Computed values

| Compound | Symmetry | System | Functional | Lowest two-atom swap energy from a machine-learned potential (MLIP-relaxed cells, no DFT relaxation) [eV] | Machine-learned potential energy difference, lowest competing ordering minus the given structure, in cells relaxed by that potential and not by DFT (smallest cells, or any size if clearly below that structure) [meV/atom] |
|---|---|---|---|---|---|
| Li$_{3}$ZnAl$_{2}$ | I4$_{1}$/amd, no. 141 | pair: Al Zn | a learned potential | 0.05 | 2 |
| Ba$_{4}$InTaO$_{8}$ | Cmmm, no. 65 | pair: In Ta | a learned potential | 0.73 | 7 |
| YPdAg2 | I4/mmm | pair: Ag Pd | a learned potential | 0.33 | 51 |
| C15 HfW$_{2}$ | Fd$\bar{3}$m, no. 227 | pair: Hf W | a learned potential | 2.37 | 350 |
| stannite-type Cu$_{2}$HgSiTe$_{4}$ | - | pair: Cu Hg | a learned potential | 0.35 | 16 |
| antiperovskite Sc$_{3}$InN | Pm$\bar{3}$m, no. 221 | pair: In Sc | a learned potential | 5.29 | 668 |
| Ga2AlSb3 | I-4m2 | pair: Al Ga | a learned potential | 0.00 | -1 |
| FeNiAl5 | Cmcm | pair: Fe Ni | a learned potential | -0.02 | 0.0 |
| AgCdGaTe$_{3}$ | I$\bar{4}$2d, no. 122 | pair: Ag Cd | a learned potential | 0.23 | 11 |
| LaCu$_{2}$Ga$_{2}$ | I4/mmm, no. 139 | pair: Cu Ga | a learned potential | 0.38 | -7 |
| HgCd4S5 | R3m | pair: Cd Hg | a learned potential | 0.00 | 0.0 |
| Zr$_{2}$TiC$_{3}$ | P$\bar{3}$m1, no. 164 | pair: Ti Zr | a learned potential | 0.22 | 15 |